{"formula": "pair of neutral Mo and Sn atoms in vacuum", "case": "CM-frame energies, classical scattering off the repulsive wall of the lowest electronic state found", "xc": "scalar-relativistic PBE0", "remark": "not checked against measurements", "momentum transfer cross-section σmt at a collision energy of 100 eV [Å²]": 5.36, "momentum transfer cross-section σmt at a collision energy of 300 eV [Å²]": 3.35, "momentum transfer cross-section σmt at a collision energy of 1000 eV [Å²]": 1.87, "momentum transfer cross-section σmt at a collision energy of 3000 eV [Å²]": 1.02}
{"formula": "pair of neutral K and Rb atoms in vacuum", "case": "CM-frame energies, classical scattering off the repulsive wall of the lowest electronic state found", "xc": "scalar-relativistic r2SCAN", "remark": "not checked against measurements", "momentum transfer cross-section σmt at a collision energy of 100 eV [Å²]": 4.59, "momentum transfer cross-section σmt at a collision energy of 300 eV [Å²]": 2.57, "momentum transfer cross-section σmt at a collision energy of 1000 eV [Å²]": 1.22, "momentum transfer cross-section σmt at a collision energy of 3000 eV [Å²]": 0.584}